[HSE06 with spin–orbit coupling] MgPtAu2O4 [P2/m]: intrinsic thermopower along the most conductive direction at 600 K = 301 μV K⁻¹, intrinsic thermopower along the most conductive direction at 900 K = 201 μV K⁻¹, 600 K undoped thermopower along the axis of second-highest σ = 76 μV K⁻¹, 900 K undoped thermopower along the axis of second-highest σ = 21 μV K⁻¹, 600 K undoped thermopower along the axis of third-highest σ = -270 μV K⁻¹, 900 K undoped thermopower along the axis of third-highest σ = -260 μV K⁻¹
[HSE06 with spin–orbit coupling] In2GeS4 [No. 62], n-type carriers: Seebeck coefficient at 300 K and a carrier concentration of 1e+18 cm⁻³ = -335 μV K⁻¹, Seebeck coefficient at 300 K and a carrier concentration of 1e+19 cm⁻³ = -153 μV K⁻¹, Seebeck coefficient at 300 K and a carrier concentration of 1e+20 cm⁻³ = -43 μV K⁻¹
[r2SCAN+U+rVV10] Mg3CoCl8 [No. 166], 300 K: cubic anharmonicity of the forces at classical thermal amplitudes as a percentage of the harmonic term = 21, Γ_4ph as a percentage of Γ_total for heat-carrying phonons = 7, Wigner coherence term as a percentage of total κ_L = 7
[r²SCAN] Hf3TiO8 [I-42m]: largest component of the Pockels tensor = 1.20 pm/V, (n³r)_max = 13.1 pm/V, highest n³r normalized by the relative permittivity in the field direction = 0.42 pm/V